First-principles data

Within PBEsol+SOC, a (110) film of intermetallic LaAu (about 10 Å thick, with Sc for the outermost La) is found to have an electronic DOS in a window of about ±0.2 eV centered on the Fermi energy of 0.920 states/eV per atom. Within GGA-PBEsol, a (0 0 1) slab of titanium nitride (TiN) (4.2 Å film) is found to have an electronic DOS in a window of about ±0.2 eV centered on the Fermi energy of 0.541 states/eV per atom. Within RPBE, the titanium vanadium silicide TiVSi2 (space group Immm) is found to have an electronic DOS in a window of about ±0.2 eV centered on the Fermi energy of 0.619 states/eV per atom and a mean Fermi velocity ⟨v_F⟩ of 4.170 10⁵ m/s. Within GGA-PBE, a (0 0 1) slab of FeB-type titanium monosilicide (4.9 Å film) is found to have an electronic DOS in a window of about ±0.2 eV centered on the Fermi energy of 1.238 states/eV per atom. the barium iron sulfide BaFe2S4 (space group I4/m) was studied in DFT-LDA, where its electronic DOS in a window of about ±0.2 eV centered on the Fermi energy equals 0.608 states/eV per atom. The (10-10) surface of LaNiZn (space group P-62m) (18.5 Å film) was studied in GGA-PBEsol, where its electronic DOS in a window of about ±0.2 eV centered on the Fermi energy equals 0.747 states/eV per atom. Within GGA-PBE, a (1 1 0) slab of intermetallic NiIn4 (space group Ccce) (5.4 Å film) (remark: doubtful) is found to have an electronic DOS in a window of about ±0.2 eV centered on the Fermi energy of 0.582 states/eV per atom. A (1 0 0) slab of intermetallic Ni3Sn (space group Pmmn) (6.3 Å film) was studied in GGA-PBEsol (remark: doubtful), where its electronic DOS in a window of about ±0.2 eV centered on the Fermi energy equals 1.159 states/eV per atom. Within PBE+D3(BJ), a sheet of MoSeTe (space group Pnma) (1 layer) (remark: doubtful) is found to have an electronic DOS in a window of about ±0.2 eV centered on the Fermi energy of 0.213 states/eV per atom. Within GGA-PBE, fluorite-type CuAl2 is found to have an electronic DOS in a window of about ±0.2 eV centered on the Fermi energy of 0.282 states/eV per atom and a mean Fermi velocity ⟨v_F⟩ of 11.40 10⁵ m/s. A (11-20) slab of intermetallic AgRu (space group P-6m2) (4.0 Å film) was studied in RPBE, where its electronic DOS in a window of about ±0.2 eV centered on the Fermi energy equals 1.634 states/eV per atom. A (0 1 0) slab of ordered TaAs0.5P0.5 (space group Imm2) (5.1 Å film) was studied in GGA-PBEsol, where its electronic DOS in a window of about ±0.2 eV centered on the Fermi energy equals 0.826 states/eV per atom.